Calculated properties

| Crystal | Symmetry | System | Functional | Result |
|---|---|---|---|---|
| AlCuTi | Imma | - | r2SCAN | calculated band gap Eg 0.0 eV |
| Sn2Mn4Ba | P42/mnm | - | r2SCAN | crystal density 6.11 g/cm3; decomposition energy ΔEd (compound minus competing phases) 111 meV atom⁻¹; E_coh 3.27 eV/atom; D(EF) 0.25 per eV per atom |
| FeTa3H8 | Pm-3m | - | r2SCAN | V/N 7 Å³/atom |
| ZrZn2Al | P4/mmm | - | r2SCAN | crystal density 6.26 g/cm3; decomposition energy ΔEd (compound minus competing phases) -1 meV atom⁻¹; E_coh 3.49 eV/atom; D(EF) 0.30 per eV per atom |
| BeO (beryllium monoxide) | Cmc21 | - | an optimally tuned hybrid (PBE-based) | offset of the lowest direct gap above the band gap, calculated with the optimally tuned hybrid 0.00 eV; tuned SR EXX fraction 37.1 %; spread of the Wannier function used for tuning 0.82 Å² |
| CaGeBr4 | R-3m | - | HSE06 | calculated minimum direct band gap 3.34 eV |
| Rb2Fe3O8B2 | C2 | - | r2SCAN | enthalpy of formation -2.0 eV/atom |
| NiVSi | Pnma | no spin | r2SCAN | V/N 12 Å³/atom |